Simulation summary

Crystal; Space group; Case; Theory; Remark; Result
WMoO4; C2/m; In dopant on a Mo site (In_Mo), sublattice concentration 1/6; PET-OMAD-S (machine-learned potential); -; substitution energy 1.85 eV
Zr3TiO8; Cm; -; hybrid DFT (HSE06); -; formation energy -3.50 eV/atom
HfMoPt4Si6; Pm; neutral Pt vacancy defect (v_Pt) (site 1 of 4), 24-atom simulation cell; DFT (r2SCAN); -; density of states within about 0.4 eV of the Fermi level 0.279 states/eV per atom
Cd2Hg5Te7; I-4m2; neutral Cd vacancy, 28-atom cell; r2SCAN+D4; doubtful; net spin moment of the cell 0.005 μB
beta-MoSi2; P6222; Re substituting for Mo, 1 in 9; DFT (r2SCAN); -; calculated gap between filled and empty levels 0.000 eV
Co3PdNi6(010) slab; P2_1/m; 3.5-Å-thick slab; hybrid DFT (HSE06); -; magnetic moment 1.18 μB/atom
W3Fe4Ga; Pmmm; -; DFT (r2SCAN); -; "longitudinal speed of sound in a polycrystal 4.812 km/s; transverse speed of sound in a polycrystal 2.409 km/s; elastic Debye temperature 338.1 K"
HfNbTi3C5; I4mm; neutral C vacancy defect (v_C) (next to 6 Ti), relative to the pure elements, supercell of 50 atoms; DFT (PBEsol); -; formation energy 0.70 eV
La6YSe8; I4/mmm; neutral La vacancy defect (v_La), 30-atom simulation cell; OFR2; -; density of states within about 0.4 eV of the Fermi level 0.457 states/eV per atom
Li2HfBr6; P-31m; neutral Li vacancy, 27-atom cell, from the pure elements; rev-vdW-DF2; -; formation energy 4.06 eV
ZrIrCu(100) slab; Cmcm; 8.4-Å-thick slab; DFT (LDA); doubtful: it includes the strain energy of another functional's geometry; surface energy 2.55 J/m2
La2AgAu3Sn4; P-4m2; neutral Sn vacancy defect (v_Sn) (site 1 of 3), 30-atom simulation cell; r2SCAN+SOC; -; density of states within about 0.4 eV of the Fermi level 0.362 states/eV per atom
YbAgBi; P63mc; -; r2SCAN+rVV10; doubtful: the average over energy may be far from the value at the Fermi level itself, and can even change the other way; density of states within about 0.4 eV of the Fermi level 2.780 states/eV per atom
Si; C2/m; neutral vacancy (v_Si) (site 2 of 3), 54-atom simulation cell; DFT (PBEsol); doubtful; "net spin moment of the cell 0.249 μB; largest spin moment on one atom 0.050 μB"
PbCdSn2Se2S2; C2/m; -; MS-PBEl; doubtful: the cell and its end members may not have kept one structure; energy of mixing from PbCdSn2Se4 and PbCdSn2S4 in the C2/m structure 3.737 meV/atom
La6Al2O; Fm-3m; neutral La-on-Al antisite (La_Al), relative to the pure elements, supercell of 36 atoms; DFT (r2SCAN); -; formation energy 1.83 eV